Within r2SCAN, a Nb<sub>5</sub>Si<sub>3</sub>N(21-32) slab (space group P6<sub>3</sub>/mcm) is found to have a work function Φ of 4.08 eV.
The (311) surface of Ru2VGa (space group Fm-3m) was studied in r2SCAN, where its work function Φ equals 4.23 eV.